Simulation summary

binary-encounter-Bethe (BEB) theory on G0W0 levels//ωB97X-D3(BJ) gives gaseous AuMe (name: methylgold) (remark: not checked against measurements) a peak total electron-impact ionization cross section of 10.5 Å² and an electron energy at the peak of the ionization cross section of 72 eV.
binary-encounter-Bethe (BEB) theory on G0W0 levels//ωB97X-D3(BJ) predicts that gaseous BHCl2 (name: dichloroborane) (remark: this method missed its lab check) has a peak total electron-impact ionization cross section of 8.74 Å².
binary-encounter-Bethe (BEB) theory on Hartree-Fock orbitals with an ωB97M-V threshold predicts that gaseous SiF(OMe)2 (name: fluorodimethoxosilicon) (remark: this method missed its lab check) has a peak total electron-impact ionization cross section of 11.5 Å².
binary-encounter-Bethe (BEB) theory on G0W0 levels//ωB97X-D3(BJ) gives gaseous Bi(NMe2)2 (name: bis(dimethylamido)bismuth) (remark: this method missed its lab check) a peak total electron-impact ionization cross section of 23.2 Å².
binary-encounter-Bethe (BEB) theory on G0W0 levels//ωB97X-D3(BJ) gives gaseous Mo(MeCp) (name: (methylcyclopentadienyl)molybdenum) (remark: not checked against measurements) a peak total electron-impact ionization cross section of 23.1 Å² and an electron energy at the peak of the ionization cross section of 66 eV.
binary-encounter-Bethe (BEB) theory on Hartree-Fock orbitals with an ωB97M-V threshold gives gaseous SrCl (name: strontium monochloride) (remark: this method missed its lab check) a peak total electron-impact ionization cross section of 9.07 Å².
binary-encounter-Bethe (BEB) theory on Hartree-Fock orbitals with an ωB97M-V threshold predicts that gaseous AsOI2 (name: diiodooxoarsenic) (remark: this method missed its lab check) has a peak total electron-impact ionization cross section of 14.1 Å².
binary-encounter-Bethe (BEB) theory on G0W0 levels//ωB97X-D3(BJ) gives gaseous RuCpEt (name: (cyclopentadienyl)(ethyl)ruthenium) (remark: not checked against measurements) a peak total electron-impact ionization cross section of 26.9 Å² and an electron energy at the peak of the ionization cross section of 69 eV.
binary-encounter-Bethe (BEB) theory on G0W0 levels//ωB97X-D3(BJ) gives gaseous Ta(SH)2 (name: bis(sulfanyl)tantalum) (remark: not checked against measurements; a ground state's spin is unsure) a peak total electron-impact ionization cross section of 15.0 Å² and an electron energy at the peak of the ionization cross section of 58 eV.
binary-encounter-Bethe (BEB) theory on Hartree-Fock orbitals with an ωB97M-V threshold gives gaseous SiMeBr (name: bromo(methyl)silicon) (remark: this method missed its lab check) a peak total electron-impact ionization cross section of 10.6 Å².
binary-encounter-Bethe (BEB) theory on G0W0 levels//ωB97X-D3(BJ) gives gaseous NiCl(NH2) (name: amidochloronickel) (remark: not checked against measurements) a peak total electron-impact ionization cross section of 9.41 Å² and an electron energy at the peak of the ionization cross section of 88 eV.
binary-encounter-Bethe (BEB) theory on Hartree-Fock orbitals with an ωB97M-V threshold predicts that gaseous SiCl(NMe2) (name: chloro(dimethylamido)silicon) (remark: this method missed its lab check) has a peak total electron-impact ionization cross section of 13.8 Å².
binary-encounter-Bethe (BEB) theory on Hartree-Fock orbitals with an ωB97M-V threshold predicts that gaseous MgHEt (name: ethylhydridomagnesium) (remark: this method missed its lab check) has a peak total electron-impact ionization cross section of 9.55 Å².
binary-encounter-Bethe (BEB) theory on G0W0 levels//ωB97X-D3(BJ) predicts that gaseous AlMe2Ph (name: dimethyl(phenyl)aluminium) (remark: this method missed its lab check) has a peak total electron-impact ionization cross section of 24.2 Å².
binary-encounter-Bethe (BEB) theory on G0W0 levels//ωB97X-D3(BJ) gives gaseous IrCp(SMe2) (name: (cyclopentadienyl)(dimethyl sulfide)iridium) (remark: not checked against measurements; a ground state's spin is unsure) a peak total electron-impact ionization cross section of 33.4 Å² and an electron energy at the peak of the ionization cross section of 66 eV.
binary-encounter-Bethe (BEB) theory on Hartree-Fock orbitals with an ωB97M-V threshold predicts that gaseous Zr(GeH3)(NMe2)3 (name: tris(dimethylamido)(germyl)zirconium) (remark: not checked against measurements) has a peak total electron-impact ionization cross section of 31.8 Å² and an electron energy at the peak of the ionization cross section of 72 eV.